We ran PET-OMat-S (machine-learned potential) on La₃AuGa₂ (No. 123) (-2.25% equibiaxial strain in (001), other strain components zero) (remark: without LO-TO splitting) and found that its top optical phonon is 141 cm-1.